## clean Al(111) surface after uptake of 7.3 F atoms/nm², removal of one surface atom as AlF(g), simulation cell with a 0.83 nm² cross-section parallel to the surface
rev-vdW-DF2//r2SCAN+rVV10 results
remark: not checked against measurements; a rebuilt layer, which a real surface needn't reach; an upper bound
removal energy of the most easily removed site found, with surface species providing any ligands: 2.17 eV